{"compound": "single Bi adatom on the Nb(110) surface", "method": "PBEsol", "remark": "the same calculation in r2SCAN+rVV10 missed its lab check on barriers", "hopping barrier along the easiest diffusion direction [eV]": 0.328}
{"compound": "clean Si(001)-2×1", "system": "band of the symmetric Sn-H stretch of SnH3 bonded to Ge (one mode per cell) at the reacting site after the step SnH4(g) → SnH3* + H* (at neighbouring atoms of two dimers in one row (bare Ge and bare Ge)), 2.4 nm² cell", "method": "rev-vdW-DF2", "remark": "the product may have lower forms", "harmonic wavenumber [cm⁻¹]": 1822}
{"compound": "pristine Ni(111)", "system": "ordered monolayer of the phosphonic acid C12H27O3P (R-PO(OH)2 → RPO3H* + ½ H2, R = dodecyl), molecular coverage 4.81 nm⁻², 1 per periodic cell", "method": "rev-vdW-DF2", "count of tail torsion angles in the gauche state [per cell]": 0, "mean molecule–substrate bond count [per molecule]": 2, "mean molecule–substrate oxygen–nickel bond distance [Å]": 1.97}
{"compound": "amorphous SiO2 with a surface OH density of 4.1 nm⁻²", "system": "reaction O-H* + O-Ti(C5H5)(NMe2)2* → (O)2Ti(C5H5)(NMe2)* + HNMe2 (later ligand exchange; following O-H* + TiCp(NMe2)3 → O-Ti(C5H5)(NMe2)2* + HNMe2; the grafted Ti is bonded to one O of the surface), 1.45 nm² surface cell", "method": "HSE06-D3(BJ)//r2SCAN+rVV10 with a ωB97M-V cluster correction", "remark": "r2SCAN+rVV10 missed its lab check on barriers; one patch of a glass that a learned potential made", "reaction barrier [eV]": 0.34, "transition-state energy relative to the adsorbed products [eV]": 0.80, "overall activation energy (maximum energy increase from any state to any later state, including desorption) [eV]": 0.41}
{"compound": "bare cubic TaN(100), distorted", "system": "W atom (bonded to 6 F, and to N and Ta of the surface) of intact adsorbed WF6, coverage 0.65 per nm²", "method": "r2SCAN ΔSCF on r2SCAN+rVV10 geometries", "remark": "not checked against measurements; the thin slab distorts; the surface is metastable, as it has a lower form; a lower magnetic state wasn't used; the slab is probably too thin, so it may be 0.4 eV off; a bond of the surface opens; less sure for a transition metal in a compound", "XPS chemical shift of W 4f7/2 vs. W bonded to 6 F in WF6(g) (adsorbate-free surface work function added) [eV]": -9.09, "W 4f7/2 binding-energy shift excluding final-state relaxation, with the pre-adsorption surface work function added (reference: W bonded to 6 F in gas-phase WF6) [eV]": -5.09, "final-state (FS) term of the W 4f7/2 CLS (ref. W bound to 6 F in WF6 gas, adsorbate-free surface WF added) [eV]": -4.00}
{"compound": "amorphous oxide of Ga and Zn in the atomic ratio 2:1", "system": "O atom (bonded to 1 Ga and 2 Zn; to 1 Ga and 3 Zn without the defect; 2.82 Å from the defect) at an O vacancy holding two H (charge +2; as one H on metal and a hydroxyl; the missing O was bonded to 2 Ga and 1 Zn; nearest metals Zn at 1.7 Å, Ga at 1.8 Å, Ga at 3.1 Å, Ga at 3.3 Å and Ga at 3.3 Å)", "method": "HSE06 on r2SCAN geometries", "remark": "such values missed their lab check; a learned potential made the glass; includes a lasting rearrangement of the glass", "NQCC C_Q for ¹⁷O [MHz]": 4.71}
{"compound": "AlN", "space_group": "P63mc", "system": "cleavage through a sheet of C on N sites in the (10-10) plane, wurtzite structure, 1.62 C per nm² or 1 per 4 primitive cells of the plane, neutral cell, cut between atomic planes 1.79 Å apart, with Al and N outermost on both sides", "method": "r2SCAN", "largest local moment μ_max for a cleavage gap opened by 0.25 Å without relaxation [μ_B]": 0.35, "largest local moment μ_max for a cleavage gap opened by 0.45 Å without relaxation [μ_B]": 0.35, "largest local moment μ_max for a cleavage gap opened by 0.65 Å without relaxation [μ_B]": 0.34, "largest local moment μ_max for a cleavage gap opened by 0.9 Å without relaxation [μ_B]": 0.34, "largest local moment μ_max for a cleavage gap opened by 1.4 Å without relaxation [μ_B]": 0.36, "largest local moment μ_max for a cleavage gap opened by 2.2 Å without relaxation [μ_B]": 0.39}
{"compound": "Cu occupying Mo sites at the coincidence-lattice interface of tetragonal MoSi2(110) against Ta-terminated TaN(0001) (WC structure)", "system": "one impurity atom per 0.71 nm², near-coincidence match of 4:9 surface cells, in-plane rotation 0.1°, misfit accommodated by straining TaN 2.8% and 2.5%", "method": "r2SCAN", "remark": "not checked against measurements; an idealized interface, with no sites tried inside the TaN; the host has moments that may be an artifact; the conductor would break within itself first", "ΔE_FS of a substitutional solute, bulk MoSi2 site to MoSi2 fracture surface (negative if bound) [eV]": -3.02}
{"compound": "C2H6* → C2H5* + H* on W(110)", "method": "harmonic transition-state theory on RPBE//rev-vdW-DF2", "remark": "the reactant is unbound in this method, so this means little", "log10 k_f(200 °C) in s⁻¹": 3.9, "log10 k_f(300 °C) in s⁻¹": 5.3, "log10 k_f(400 °C) in s⁻¹": 6.2}
{"compound": "wurtzite GaN", "space_group": "P63mc", "system": "Cd on Ga's site next to Si on Ga's site, charge +1, spin 1/2, about C1 symmetry, nucleus: Ga with 4 N at 1.93 to 1.97 Å, 5.16 Å from the atom with the most spin", "method": "HSE06", "remark": "the isotropic part lacks core polarization", "⁶⁹Ga principal hyperfine coupling constant (smallest in magnitude) [MHz]": -13.1, "⁶⁹Ga A-tensor eigenvalue of intermediate magnitude [MHz]": -20.5, "principal value of A(⁶⁹Ga) with the greatest magnitude [MHz]": -20.7}
{"compound": "zinc(II) oxide", "system": "vacancy–nitrogen complex (V_Zn–N_O), total spin moment of 1 μB in the 0 charge state and 2 μB in the -1 charge state, with a metastable structure in the 0 charge state", "method": "HISS + one-dimensional multiphonon theory with HSE06 coupling", "remark": "one charge is never the lowest (negative U); may be a broken-symmetry spin state; from an extrapolated curve; near or past the s-wave limit, so it only shows fast capture; such values missed their lab check badly, and real capture can be far faster", "direct non-radiative multiphonon capture cross-section for holes at room temperature, defect initially in charge state -1 [cm²]": 4.4e-13}
{"compound": "theta-Al2O3 (-201) slab model (space group C2/m, 6 cation layers, no substrate)", "system": "2×1 slab with HF adsorbed on both sides, 2 per 41 Å² on each, indexed to a 11.8 × 2.9 × 5.6 Å cell", "method": "r2SCAN+rVV10", "remark": "not checked against measurements", "surface stress component parallel to the 5.81 Å lattice vector (positive = tensile) [N/m]": 5.18, "τ_⊥ (surface stress normal to the 5.81 Å cell edge, tension positive) [N/m]": 0.69, "shear surface stress along the 5.81 Å cell edge (absolute value) [N/m]": 0.01}
{"compound": "A-type lanthana", "system": "fluorine–aluminum complex (F_O–Al_La), charge 0, spin 1/2, on the O site with 6 La at a mean 2.73 Å, about C1 symmetry, nucleus: F with 5 La at 2.56 to 2.91 Å and 1 O at 2.94 Å, part of the defect, 2.72 Å from the atom with the most spin", "method": "HSE06", "remark": "the cell is far too small for this state", "spin-up minus spin-down electron count in the atom's Voronoi cell [electrons]": 0.002}
{"compound": "gaseous Ni(Me-amd)2", "system": "name: bis(N,N'-dimethylacetamidinato)nickel", "method": "ωB97M-V//ωB97X-D3(BJ)", "Ni 3d component of the MO emptied upon vertical ionization [%]": 68, "N 2p component of the MO emptied upon vertical ionization [%]": 27, "hole-orbital RMS radius (vertical ionisation) [Å]": 1.5}
{"compound": "Mo(110), with half a layer of O in threefold hollows (2×1), then modified (added Cl: 7.2 per nm²)", "system": "recoil ejection of Cl from the surface, T = 0 K, cell area A = 1.12 nm², outward recoil ⊥ surface, outermost Cl bound to 3 substrate Mo atoms", "method": "PBEsol on r2SCAN geometries", "remark": "the same calculation in r2SCAN missed its lab check on differences between elements' cohesive energies", "unrelaxed removal energy of neutral Cl (all atoms fixed) [eV]": 3.39}
{"compound": "gas-phase dissociative electron attachment e⁻ + W(CO)4(PMe3) → W(CO)3(PMe3)⁻ + CO", "method": "B2GP-PLYP-D3(BJ)//ωB97X-D3(BJ)", "remark": "not checked against measurements", "thermochemical threshold E_th(0 K) [eV]": 0.71}
{"compound": "the third transition state in the aqueous cleavage of the Ti-O bond of Ti(OH)F2-OTi(OH)3 (a cluster model of TiO2) by H3PO4", "system": "3 further explicit waters, etchant at 1 mol/L, a path on which the metal first binds the new group; at this point: 2 H transfers", "method": "B3LYP-D4/C-PCM", "interatomic distance r(Ti-O) for the bond to the departing group [Å]": 1.824, "imaginary-mode frequency ν_i (magnitude) [cm⁻¹]": 737}
{"compound": "amorphous oxide of In and Ga in the atomic ratio 1:2", "system": "O atom (bonded to 3 Ga at 1.85 to 1.88 Å), undefected host, quenched structure no. 8", "method": "LAK on r2SCAN geometries", "remark": "such values missed their lab check; a learned potential made the glass", "NQCC C_Q for ¹⁷O [MHz]": 6.29}
{"compound": "cubic niobium mononitride", "space_group": "Fm-3m", "system": "sheared along [001] on (110), cell otherwise free to relax", "method": "RPBE", "remark": "in r2SCAN the structure is unstable, or nearly so, even before it's strained", "true (Cauchy) shear stress when sheared by 17.5% [GPa]": 10.4, "true (Cauchy) shear stress when sheared by 21% [GPa]": 12.5, "true (Cauchy) shear stress when sheared by 24.5% [GPa]": 15.8, "true (Cauchy) shear stress when sheared by 28% [GPa]": 19.9, "true (Cauchy) shear stress when sheared by 31.5% [GPa]": 25.2, "true (Cauchy) shear stress when sheared by 35% [GPa]": 31.3}
{"compound": "wurtzite-type Al0.67Sc0.33N(0001) capacitor with Ti-terminated TiN(111) electrodes at zero bias", "system": "8 cation planes thick, ordered alloy with zigzag chains of the rarer cation, rock-salt TiN strained to fit the film, abrupt single-domain model, with Mo in place of the metal of the electrode's first plane at its top interface", "method": "spin-polarized r2SCAN+rVV10 on geometries relaxed without spin", "remark": "not checked against measurements; the electrode is strained by up to 5.6%; an electrode reconstructed", "net energy change on reversing the polarization from down to up [J m⁻²]": -0.56}
{"compound": "amorphous AlOF", "system": "ligand transfer F* + Zn(C2H5)2 → C2H5* + ZnF(C2H5), which hands C2H5 to a top Al atom (originally bonded to 4 F and 2 O), 1.39 nm² cell", "method": "r2SCAN+rVV10", "remark": "one site of one small amorphous model; the starting site has a lower form", "r(C-Al) at the TS, bond formed [Å]": 2.13, "r(Zn-F) at the TS, bond formed [Å]": 2.14, "interatomic Zn-C distance in the activated complex (bond cleaved by the reaction) [Å]": 2.19, "r‡(F-Al), shorter of two cleaved bonds [Å]": 1.71, "F-Al distance at the transition state, a bond that the reaction breaks, longer of two [Å]": 2.43, "lower-bound estimate of the imaginary harmonic frequency at the transition state [cm⁻¹]": 38}
{"compound": "GaN (wurtzite), Ca content 8.33% and Ti content 8.33% of cation sites", "system": "(0001) thin film under 0% biaxial strain, one quasirandom Ga40Ca4Ti4N48 supercell", "method": "r2SCAN+rVV10", "remark": "this method missed its lab check", "high-frequency dielectric constant perpendicular to the c axis": 5.77, "ε_∞ parallel to c": 6.01}
{"compound": "reaction IrCp(CO)2* → Ir(CO)2* + (Cp)* on Ir(211) precovered with 7.7 O per nm²", "system": "1.82 nm² surface supercell", "method": "r2SCAN+rVV10//rev-vdW-DF2", "remark": "the same calculation in rev-vdW-DF2 missed its lab check on clean surfaces' barriers; the barrier may be too high, as the path starts above the reactants' lowest state; no saddle was found on the path; the clean surface's value is doubtful", "coverage-induced shift of the proposed path's energy maximum (vs. clean surface, gas-phase reference) [eV]": 3.01}
{"compound": "a 3-atom Sb cluster on monolayer 1T-HfS2", "system": "lowest form found, unreacted with the surface", "method": "rev-vdW-DF2", "remark": "the same calculation in r2SCAN+rVV10 missed its lab check", "average adatom–adatom binding energy per atom of the cluster, isolated-adatom reference (positive = attractive) [eV]": 1.53, "energy to remove one atom from the cluster as an isolated adatom [eV]": 2.46, "E_bind per atom, free-atom reference (positive = stable) [eV]": 2.32}